AgNi2IO6 (space group R3), neutral Ni-on-Ag antisite, 40-atom cell
functional: WC
theoretical gap between filled and empty levels: 0.000 eV

cubic PtAg<sub>3</sub> (space group Pm-3m), Fe<sub>Pt</sub> center, 1 in 8
functional: GGA-PBEsol
density of states within about 0.4 eV of the Fermi level: 0.429 states/eV per atom
spin polarisation near the Fermi level: -31.30 %
net spin moment of the cell: 3.235 μB
largest spin moment on one atom: 3.207 μB

tetragonal Mn<sub>3</sub>N<sub>2</sub> (manganese(II) nitride) (space group I4/mmm), Bi<sub>Mn</sub> center (5-fold site), 1 in 24
functional: GGA-PBEsol
substitution energy: 5.02 eV

triclinic LiNb<sub>3</sub>O<sub>8</sub> (lithium triniobate) (space group P1), V<sub>O</sub><sup>0</sup> center (site 4 of 8), 36-atom cell
functional: r²SCAN
remark: doubtful
largest spin moment on one atom: 0.338 μB

monoclinic Ba<sub>3</sub>Zn<sub>2</sub>P<sub>4</sub> (space group C2/m)
functional: GGA-PBEsol
shear modulus (Hill average): 32.44 GPa
Young's modulus (Hill average): 80.37 GPa
Poisson's ratio (Hill average): 0.239
longitudinal speed of sound in a polycrystal: 4.365 km/s
transverse speed of sound in a polycrystal: 2.558 km/s
elastic Debye temperature: 289.5 K

rhombohedral Mg<sub>2</sub>Y<sub>3</sub>CrS<sub>8</sub> (space group R-3m), P<sub>S</sub> center (next to 1 Mg and 3 Y), 1 in 16
functional: r²SCAN
theoretical widest gap near the Fermi level: 0.588 eV
theoretical gap between filled and empty levels: 0.000 eV

ZrWN (space group P4/nmm), P substituting for N, 1 in 8
functional: r²SCAN+SOC
density of states within about 0.4 eV of the Fermi level: 0.776 states/eV per atom

monoclinic V<sub>5</sub>Pd<sub>7</sub> (space group C2/m)
functional: PET-OMat-S (machine-learned potential)
formation energy: -0.22 eV/atom

NiPS (space group Pca21)
functional: GGA-PBEsol
bulk modulus: 140 GPa

MnFe3Ni (space group R3m)
functional: MEAM (force field)
bulk modulus: 168 GPa

CaTi2In4 (space group I4/mmm)
functional: SCAN+rVV10
formation energy: -0.42 eV/atom

orthorhombic Ba<sub>8</sub>Pt<sub>5</sub> (space group Amm2), V<sub>Ba</sub><sup>0</sup> center (9-fold site), 26-atom cell
functional: MS1
density of states within about 0.4 eV of the Fermi level: 0.597 states/eV per atom